Crystal; Theory; Hirshfeld charge on the Ir in the first reactant [e]; I-H distance (reacting bond in the second reactant) [Å]; I-H Mayer bond order (reacting bond in the second reactant); Hirshfeld charge on the I in the second reactant [e]
formation of IrH₂I(PF₃)₃ from IrH(PF₃)₃ and HI by gas-phase oxidative addition; ωB97X-D3(BJ); -0.23; 1.61; 0.99; -0.06